Compound	Space group	Theory	Energy of formation [eV/atom]	measured
TiAlSi	Cmcm	DFT (r2SCAN)	-0.50	-
BiGaO3	Pmc2_1	DFT (r2SCAN)	-1.66	-
LuAuTe2	P-42_1m	DFT (r2SCAN)	-0.93	-
In2NbMoS4	P-6m2	rev-vdW-DF2	-0.83	-
Mo5Re2Os	Pmm2	DFT (r2SCAN)	0.01	-
CsInO2	R-3m	DFT (r2SCAN)	-1.63	-
potassium scandium diphosphate (KScP2O7)	R3m	DFT (r2SCAN)	-2.83	-
TaWO5(ClO2)	P-1	r2SCAN+rVV10	-1.95	-
ThPaPt2	P21/c	DFT (r2SCAN)	-1.11	-
NaLiMg2As2	P-4m2	r2SCAN+rVV10	-0.78	-
RbAsS2	Cc	DFT (r2SCAN)	-0.75	-
LiMg2Ga	Fm-3m	DFT (r2SCAN)	-0.20	-
GaAlSe2	R3m	optB88-vdW	-0.71	-
ThBeGe	P6_3/mmc	DFT (r2SCAN)	-0.71	-
LuTcB4	P6/mmm	DFT (r2SCAN)	-0.47	-
niobium dioxide bromide (NbO2Br)	Ama2	vdW-DF-cx	-2.20	-
NaAgMgTe2	Pmc21	r2SCAN+rVV10	-0.74	-
cesium hydroxide (CsOH)	Cmc2_1	DFT (r2SCAN)	-1.41	CsOH (Cmcm): formation enthalpy -100.2 kcal/mol (298 K)
CsTlTeO3	P2_1/c	r2SCAN+rVV10	-1.31	-
Li2BeSbH	P3m1	hybrid DFT (HSE06)	-0.33	-
LiGe2BrCl2	P-3m1	r2SCAN+D4	-1.04	-
CsCd2Br5	Cmmm	HSE06+D3	-1.22	-
Sr2AgPBr2	R-3m	r2SCAN+rVV10	-1.62	-
YScS2I2	Pmm2	vdW-DF-cx	-1.77	-
Ca3AsBr3	Pm-3m	r2SCAN+rVV10	-2.05	-
lithium aluminum disulfide (LiAlS2)	I-42d	hybrid DFT (HSE06)	-1.43	-
La5Mg2Be4Si6	Pmmm	DFT (r2SCAN)	-0.58	-
Li2Sb	P-62c	DFT (r2SCAN)	-0.67	-
NaCdSb	P6_3mc	r2SCAN+rVV10	-0.43	-
MgZr4C3	R-3m	DFT (r2SCAN)	-0.80	-
Ta3Se2	I4/mmm	vdW-DF3-opt2	-0.51	-
Cs2InNbS4	I-42m	r2SCAN+rVV10	-1.21	-